| Formula | Symmetry | System | Method | Remark | Formation energy [eV] |
|---|---|---|---|---|---|
| Zn5Au2Ir | No. 12 | neutral Ir antisite on the Zn site (next to 4 Au, 2 Ir and 6 Zn), 32-atom cell, μi = μi(pure element) | HSE06 | doubtful: it includes the strain energy of another functional's geometry | 0.83 |
| Ga2In4As5Sb | No. 1 | neutral In vacancy (site 1 of 4), 24-atom cell, μi = μi(pure element) | r2SCAN+rVV10 | doubtful: it includes the strain energy of another functional's geometry | 3.63 |
| Zr4Hf4CN7 | No. 8 | neutral Zr vacancy (site 2 of 4), 48-atom cell, μi = μi(pure element) | PBEsol | - | 3.28 |
| PdK2F4 | No. 123 | neutral Pd vacancy, 28-atom cell, μi = μi(pure element) | HSE06 | doubtful: it includes the strain energy of another functional's geometry | 5.57 |
| In2FeY6 | No. 189 | neutral Y vacancy (14-fold site), 27-atom cell, μi = μi(pure element) | r²SCAN | doubtful: it includes the strain energy of another functional's geometry | 1.57 |
| Ti5W3Si8 | No. 25 | neutral Si vacancy (site 2 of 4), 32-atom cell, μi = μi(pure element) | PBEsol | - | 2.85 |
| Ti6MoCu | I4/mmm | neutral Cu vacancy, 32-atom cell, from the pure elements | PET-MAD-S 1.6 (machine-learned potential) | - | 1.77 |
| NbTa3VC5 | No. 160 | neutral Ta vacancy (site 2 of 3), 40-atom cell, μi = μi(pure element) | r²SCAN | - | 4.20 |
| LaTe2S | - | neutral Te vacancy in a sheet, 32-atom cell, μi = μi(pure element) | PET-OMat-S (machine-learned potential) | - | 0.24 |
| Al4Cu3Pt2 | No. 10 | neutral Pt vacancy (site 2 of 2), 36-atom cell, μi = μi(pure element) | MACE-MPA-0 (machine-learned potential) | - | 2.32 |
| In7N6As | No. 1 | neutral N vacancy (site 3 of 6), 28-atom cell, μi = μi(pure element) | r2SCAN+D4 | - | 1.74 |
| CuBa4NaC2O10 | No. 121 | neutral O interstitial, 36-atom cell, μi = μi(pure element) | MACE-MPA-0 (machine-learned potential) | - | 0.75 |